Formula	Space group	Case	Theory	Result
YNbMo4	F-43m	-	PBE	calculated electronic band gap 0.00 eV
ZrHfCl8	#2	biaxially strained by -3.6% in the (100) plane	optB88-vdW	average electron effective mass 4.24 m_e
Pb3Pd8Si	#187	P = 12 GPa	r²SCAN	volume per atom 16.0 Å^3/atom
alpha-Ta	-	biaxially strained by +1.5% in the (001) plane	SCAN	density of states N(E) averaged over approximately EF ± 0.2 eV 1.323 states/eV per atom; mean magnitude of the group velocity on the Fermi surface 6.112 10⁵ m/s